DFT results

crystal; symmetry; theory; calculated smallest direct band-gap energy Eg,dir [eV]; calculated energy gap including spin-orbit interaction [eV]; calculated minimum direct band gap with spin-orbit coupling [eV]
Na2ScInSe4; P2/m; HSE; 1.76; 1.37; 1.62